Relaxed structures from a DFT study of interstitial H near the interface of amorphous Al2O3 on amorphous Si3N4

They can include metastable forms and reference structures, such as a clean host or a free molecule. Learned potentials proposed many of the starting structures, and made any amorphous part.

A periodic cell (Al52HN72O78Si54, charge -1), relaxed in HSE06:
257
Lattice="11 0 0 0 11 0 0 0 22.616" pbc="T T T"
O 0.07 4.825 0.129
Si 0.886 6.246 0.08
Si 5.822 1.151 0.199
N 6.642 2.68 0.2
N 4.543 4.834 0.242
N 0.122 10.285 0.373
O 0.044 7.575 0.461
N 10.677 1.989 0.554
Si 6.027 4.211 0.727
Si 10.154 8.944 0.675
Al 1.974 9.925 0.732
N 2.262 3.266 0.781
Si 3.138 1.772 1.048
Al 8.719 2.34 0.973
Si 0.551 3.456 0.979
O 8.569 0.541 1.111
N 2.198 6.043 1.135
Si 3.174 4.633 1.247
N 1.939 0.646 1.331
Si 3.296 7.332 1.399
N 6.884 9.131 1.365
Si 0.249 0.624 1.47
N 8.794 6.023 1.699
N 6.039 0.579 1.786
N 2.471 8.695 2.01
Si 7.462 10.693 1.975
N 9.527 8.974 2.249
H 0.216 3.795 2.341
N 6.417 4.667 2.332
N 4.674 7.006 2.392
N 4.023 1.89 2.531
Si 5.842 8.349 2.508
Si 8.655 7.496 2.612
N 8.766 3.15 2.704
Si 8.122 4.743 2.679
Si 4.863 0.41 3.03
N 3.668 4.507 2.96
N 10.915 0.298 3.131
N 4.824 9.59 3.123
Si 5.093 5.467 3.159
N 7.079 7.485 3.324
Si 3.181 9.293 3.444
Si 9.689 10.124 3.569
N 8.069 10.764 3.626
Si 3.362 2.955 3.699
N 2.853 10.962 3.88
Si 1.324 0.84 4.015
N 1.678 2.518 3.985
N 9.425 7.212 4.078
N 0.365 4.969 4.211
Si 8.837 3.108 4.447
N 5.6 0.732 4.534
N 8.415 4.967 4.469
Si 10.114 5.832 4.728
Si 7.239 6.458 4.697
N 5.696 5.658 4.782
Si 7.203 0.435 4.958
Si 0.703 3.575 5.001
N 2.749 8.812 5.111
N 10.02 9.514 5.156
N 7.675 2.183 5.304
N 4.02 2.809 5.337
N 10.222 2.806 5.503
Si 9.302 8.001 5.611
Si 2.716 10.512 5.574
N 1.16 0.248 5.654
Si 4.886 1.405 5.884
N 7.603 7.492 5.998
N 10.223 6.71 6.239
N 7.197 10.321 6.34
Si 10.877 10.427 6.336
Si 5.198 5.538 6.407
N 1.496 3.722 6.53
Si 2.948 7.848 6.476
N 3.805 0.297 6.609
Si 3.168 3.448 6.69
N 4.621 7.246 6.718
Si 7.172 2.906 6.812
N 9.745 0.513 7.049
N 3.785 4.964 7.046
Si 7.167 8.685 7.085
N 6.034 1.649 7.181
Si 10.032 2.178 7.171
N 1.842 6.743 7.231
N 6.278 4.388 7.258
Si 8.365 10.704 7.532
Si 0.164 6.52 7.578
N 0.45 9.433 7.609
N 8.785 9.003 7.655
N 8.616 2.884 7.825
N 3.19 8.992 7.835
N 3.495 2.534 8.124
Si 0.875 3.933 8.145
Si 3.527 0.84 8.211
Si 2.934 5.846 8.237
Si 4.553 8.005 8.239
N 0.246 2.391 8.481
N 10.695 5.085 8.477
N 6.178 8.437 8.56
Si 10.163 8.871 8.605
Si 1.825 9.659 8.624
N 2.044 0.329 8.811
Si 6.258 1.119 8.815
N 7.609 0.05 9.038
Si 6.033 4.072 9.027
N 10.683 7.382 8.979
N 2.149 4.609 9.074
N 4.767 0.484 9.37
N 3.821 6.889 9.386
Si 8.284 3.253 9.482
N 6.695 2.557 9.566
Si 3.261 3.436 9.59
N 7.497 4.818 9.588
Si 1.186 1.542 9.676
N 4.666 4.316 10.003
Si 10.586 6.046 9.956
N 9.915 9.808 9.955
Si 6.194 8.448 10.295
N 1.608 9.158 10.259
Si 8.384 10.341 10.425
N 2.336 2.458 10.626
Al 3.072 8.127 10.697
N 9.345 3.083 10.818
O 6.301 6.758 10.843
N 4.703 9.111 10.839
Si 7.667 5.747 10.908
O 9.213 6.198 10.918
Si 0.298 10.055 10.944
Si 4.588 10.855 10.942
N 0.274 0.841 10.968
Al 4.575 5.815 11.039
O 0.718 5.927 11.073
N 7.482 9.057 11.197
Si 9.844 1.61 11.557
N 8.652 0.45 11.655
O 3.262 0.123 11.914
O 3.446 6.908 11.942
N 5.691 0.431 12.119
Al 2.665 1.769 12.305
Al 9.234 4.009 12.423
O 7.676 4.988 12.444
O 10.969 9.584 12.407
O 4.978 5.185 12.81
Al 0.951 5.809 12.772
Al 7.371 0.311 12.89
Al 7.321 8.469 12.98
O 4.006 2.776 13.075
O 9.833 2.334 13.168
O 10.576 4.714 13.25
Al 5.362 1.76 13.428
O 2.001 4.451 13.352
Al 4.779 10.24 13.401
O 6.186 7.246 13.477
Al 4.323 7.254 13.471
O 1.441 1.708 13.69
O 1.143 7.209 13.699
Al 9.951 9.72 13.725
Al 6.512 5.499 13.843
O 8.89 8.269 13.81
O 7.098 1.785 13.911
Al 0.631 3.359 13.898
Al 3.697 4.415 13.941
O 3.95 8.864 13.889
O 6.632 9.853 13.895
O 8.751 10.905 14.24
O 4.51 0.592 14.479
O 3.841 6.182 14.785
Al 8.817 1.706 14.851
O 0.305 9.867 14.873
Al 1.009 0.546 15.046
Al 0.913 8.206 15.023
O 7.887 5.974 15.092
O 5.996 4.295 15.169
Al 8.835 7.426 15.414
O 8.774 3.4 15.507
Al 7.485 10.261 15.571
O 10.495 1.237 15.689
O 0.569 3.521 15.663
O 3.434 3.691 15.652
O 10.547 7.423 15.953
O 2.372 0.138 16.065
Al 4.278 0.27 16.2
Al 7.522 4.572 16.21
Al 3.113 6.771 16.248
O 2.232 8.302 16.188
O 8.112 8.767 16.338
O 8.176 0.856 16.427
O 6.041 10.686 16.445
Al 4.99 3.477 16.525
O 1.745 5.681 16.488
Al 1.987 3.938 16.633
Al 10.101 3.528 16.681
O 4.906 1.769 16.886
Al 0.175 6.277 17.144
Al 6.641 1.305 17.308
O 9.815 5.171 17.26
Al 2.324 9.758 17.265
Al 9.927 0.767 17.359
O 6.839 3.185 17.354
O 6.825 5.655 17.595
O 3.982 10.143 17.596
O 4.155 6.785 17.664
O 9.679 2.455 18.016
O 4.574 4.153 18.123
O 9.552 10.171 18.089
O 0.558 0.661 18.191
O 1.505 3.431 18.244
Al 8.209 8.942 18.247
Al 5.854 6.943 18.256
O 6.353 8.589 18.298
O 1.367 9.233 18.59
Al 5.43 10.101 18.633
O 0.979 6.482 18.698
O 6.731 0.379 18.844
Al 6.362 4.28 18.774
O 8.949 7.405 18.833
Al 1.421 1.82 19.252
Al 3.664 6.202 19.317
Al 0.037 10.271 19.355
Al 9.083 5.747 19.463
O 3.187 1.828 19.707
Al 9.67 2.973 19.746
Al 4.023 3.353 19.668
O 7.905 4.45 19.688
O 10.403 4.62 19.744
Al 1.108 4.997 19.786
Al 1.324 7.857 19.82
O 5.365 6.137 19.863
O 2.899 4.758 19.993
O 3.131 7.725 20.003
O 7.984 9.424 20.094
O 5.715 3.359 20.194
O 4.523 10.175 20.151
Al 7.972 0.282 20.302
O 8.246 2.064 20.382
O 0.217 2.424 20.45
O 10.875 8.716 20.37
O 9.827 0.163 20.49
O 1.457 0.316 20.56
Al 9.224 8.185 20.613
Al 3.306 0.33 20.939
O 1.163 6.375 21.091
O 9.064 6.471 21.131
Al 7.307 3.371 21.166
Al 4.136 8.714 21.184
Al 0.03 0.928 21.526
O 5.924 8.108 21.451
O 6.745 0.077 21.778
Al 5.36 6.352 21.853
O 2.951 9.774 21.943
Al 7.073 9.258 22.151
O 8.794 3.738 22.305
O 6.859 5.314 22.261
O 8.868 8.793 22.281
N 4.169 1.253 22.376
O 3.95 7.45 22.497
Al 8.755 5.482 22.555

A periodic cell (Al52HN72O78Si54, net moment 1 μB), relaxed in HSE06:
257
Lattice="11 0 0 0 11 0 0 0 22.616" pbc="T T T"
Si 0.89 6.245 0.065
Si 5.817 1.159 0.192
N 6.644 2.685 0.199
O 0.057 4.832 0.151
N 4.538 4.832 0.248
N 0.12 10.291 0.381
O 0.057 7.575 0.457
N 10.674 2.007 0.58
Si 6.026 4.216 0.725
Si 10.165 8.937 0.679
Al 1.972 9.934 0.736
N 2.25 3.272 0.818
Al 8.703 2.333 0.953
Si 0.545 3.471 0.987
O 8.581 0.533 1.108
Si 3.131 1.774 1.053
N 2.188 6.039 1.142
Si 3.176 4.641 1.255
N 6.892 9.136 1.341
N 1.93 0.652 1.361
Si 3.281 7.335 1.393
Si 0.238 0.625 1.475
N 8.802 6.014 1.728
N 6.045 0.59 1.781
N 2.454 8.694 2.012
Si 7.46 10.693 1.96
N 6.416 4.662 2.338
N 9.561 8.937 2.269
H 0.216 3.851 2.364
N 4.665 7.012 2.381
N 4.026 1.896 2.53
Si 5.821 8.368 2.467
Si 8.623 7.507 2.607
N 8.763 3.126 2.695
Si 8.114 4.72 2.676
Si 4.867 0.415 3.018
N 3.669 4.521 2.976
N 10.904 0.295 3.136
N 4.812 9.604 3.088
Si 5.1 5.484 3.161
N 7.046 7.525 3.305
Si 3.177 9.295 3.435
Si 9.69 10.107 3.57
N 8.069 10.745 3.618
Si 3.381 2.962 3.694
N 2.857 10.964 3.877
Si 1.329 0.821 3.991
N 1.676 2.52 3.967
N 9.277 7.184 4.141
N 0.413 5.023 4.287
Si 8.816 3.054 4.431
N 5.596 0.721 4.529
N 8.45 4.897 4.476
Si 7.255 6.526 4.676
N 5.731 5.676 4.776
Si 9.996 5.819 4.773
Si 7.196 0.408 4.949
Si 0.726 3.49 5.027
N 2.76 8.815 5.106
N 10.038 9.489 5.15
N 7.677 2.149 5.309
N 4.019 2.801 5.332
N 10.223 2.801 5.484
N 1.165 0.257 5.643
Si 2.721 10.514 5.569
Si 9.271 8.027 5.694
Si 4.888 1.395 5.882
N 7.581 7.481 6.038
N 10.239 6.692 6.235
N 7.192 10.304 6.334
Si 10.891 10.422 6.322
Si 5.228 5.55 6.403
N 1.502 3.763 6.512
Si 2.968 7.857 6.474
N 3.807 0.294 6.609
Si 3.191 3.46 6.686
N 4.641 7.258 6.725
Si 7.173 2.894 6.814
N 9.748 0.507 7.024
N 3.801 4.977 7.028
Si 7.136 8.684 7.106
N 6.032 1.641 7.179
Si 10.033 2.167 7.173
N 1.856 6.742 7.215
N 6.285 4.378 7.254
Si 8.373 10.692 7.511
Si 0.189 6.519 7.585
N 8.813 8.977 7.597
N 0.459 9.432 7.599
N 8.624 2.883 7.818
N 3.196 8.993 7.836
N 3.484 2.537 8.112
Si 3.531 0.84 8.211
Si 0.875 3.94 8.153
Si 2.951 5.851 8.23
Si 4.556 8.009 8.254
N 0.263 2.388 8.453
N 10.695 5.088 8.473
N 6.181 8.441 8.579
Si 10.175 8.872 8.598
Si 1.832 9.66 8.625
N 2.046 0.33 8.806
Si 6.261 1.105 8.812
N 7.611 0.022 9.014
Si 6.04 4.063 9.028
N 10.697 7.383 8.97
N 2.158 4.614 9.056
N 4.767 0.486 9.372
N 3.821 6.886 9.385
Si 8.291 3.252 9.482
N 6.708 2.545 9.555
Si 3.26 3.436 9.586
N 7.499 4.813 9.588
Si 1.188 1.538 9.675
N 9.904 9.803 9.94
N 4.668 4.309 9.995
Si 10.581 6.052 9.959
Si 6.188 8.444 10.315
N 1.602 9.154 10.254
Si 8.377 10.335 10.422
N 2.326 2.467 10.619
Al 3.065 8.12 10.706
N 9.358 3.091 10.811
O 6.299 6.752 10.842
N 4.691 9.107 10.832
Si 7.668 5.747 10.907
O 9.204 6.229 10.898
Si 0.289 10.052 10.937
Si 4.575 10.851 10.95
N 0.263 0.837 10.951
Al 4.58 5.802 11.047
O 0.713 5.92 11.069
N 7.478 9.058 11.207
N 8.634 0.462 11.633
Si 9.838 1.609 11.551
O 3.24 0.137 11.886
O 3.445 6.896 11.941
N 5.681 0.415 12.129
Al 2.663 1.776 12.302
Al 9.235 3.994 12.435
O 7.686 4.988 12.441
O 10.944 9.583 12.394
O 4.985 5.176 12.807
Al 0.953 5.806 12.77
Al 7.372 0.308 12.889
Al 7.328 8.463 12.99
O 4.005 2.772 13.073
O 9.819 2.323 13.161
O 10.582 4.704 13.249
Al 5.358 1.754 13.432
O 2.008 4.453 13.353
Al 4.805 10.227 13.428
Al 4.323 7.249 13.471
O 6.185 7.242 13.472
O 1.437 1.71 13.685
O 1.143 7.213 13.688
Al 9.953 9.713 13.732
Al 6.516 5.497 13.844
O 8.893 8.263 13.817
O 7.094 1.781 13.909
Al 0.646 3.364 13.906
Al 3.704 4.412 13.947
O 3.946 8.86 13.879
O 6.635 9.845 13.907
O 8.751 10.902 14.23
O 4.508 0.587 14.487
Al 8.817 1.701 14.847
O 3.848 6.178 14.785
O 0.315 9.866 14.863
Al 1.01 0.547 15.044
Al 0.922 8.204 15.017
O 7.886 5.973 15.092
O 5.996 4.292 15.169
Al 8.838 7.422 15.422
O 8.774 3.399 15.5
Al 7.486 10.259 15.58
O 10.494 1.231 15.688
O 0.575 3.514 15.671
O 3.434 3.686 15.656
O 10.552 7.426 15.949
O 2.368 0.142 16.072
Al 4.274 0.273 16.209
Al 7.523 4.572 16.211
Al 3.119 6.77 16.25
O 2.238 8.3 16.185
O 8.116 8.765 16.347
O 8.176 0.854 16.424
Al 4.992 3.476 16.525
O 1.749 5.681 16.482
O 6.04 10.682 16.456
Al 1.991 3.94 16.64
Al 10.098 3.53 16.676
O 4.91 1.769 16.893
Al 0.179 6.277 17.135
Al 6.645 1.306 17.31
O 9.815 5.175 17.251
Al 2.323 9.754 17.263
Al 9.925 0.769 17.36
O 6.846 3.185 17.356
O 6.827 5.658 17.598
O 3.979 10.142 17.6
O 4.157 6.788 17.669
O 9.677 2.459 18.013
O 4.578 4.153 18.122
O 9.538 10.18 18.109
O 0.551 0.668 18.202
O 1.498 3.454 18.263
Al 5.855 6.945 18.26
O 6.356 8.591 18.311
Al 8.203 8.943 18.256
O 1.356 9.235 18.584
Al 5.43 10.106 18.631
O 0.981 6.48 18.69
O 6.74 0.379 18.847
Al 6.364 4.281 18.771
O 8.947 7.413 18.852
Al 1.419 1.823 19.26
Al 3.662 6.212 19.322
Al 0.034 10.274 19.359
Al 9.082 5.752 19.473
O 3.185 1.835 19.707
Al 9.672 2.978 19.74
Al 4.026 3.359 19.666
O 7.9 4.459 19.697
O 10.401 4.623 19.742
Al 1.114 4.978 19.752
Al 1.318 7.854 19.812
O 5.361 6.143 19.872
O 2.907 4.762 19.995
O 3.124 7.735 20.004
O 7.972 9.424 20.132
O 5.717 3.361 20.197
O 4.522 10.184 20.152
Al 7.974 0.291 20.3
O 8.254 2.071 20.388
O 10.879 8.719 20.379
O 9.826 0.164 20.503
O 0.215 2.43 20.46
O 1.458 0.324 20.571
Al 9.231 8.185 20.624
Al 3.307 0.338 20.936
O 1.161 6.358 21.082
O 9.069 6.472 21.145
Al 7.307 3.375 21.16
Al 4.13 8.723 21.183
Al 0.029 0.936 21.527
O 5.91 8.115 21.456
O 6.74 0.094 21.775
Al 5.353 6.361 21.848
O 2.96 9.79 21.956
Al 7.083 9.268 22.112
O 8.787 3.747 22.317
O 6.855 5.333 22.28
O 8.877 8.785 22.296
N 4.159 1.266 22.381
O 3.932 7.449 22.492
Al 8.748 5.489 22.565
